Calculated properties

Crystal, Method, Height of Cl above the clean surface's top atoms [Å], Displacement of Cl from the lattice site [Å], Distance from Cl to the nearest W [Å], Bader charge of Cl [e], Largest displacement of a host atom [Å]
Cl in place of one W atom 2.2 Å below the W(110) surface, rev-vdW-DF2, -1.69, 0.47, 2.36, -0.72, 0.12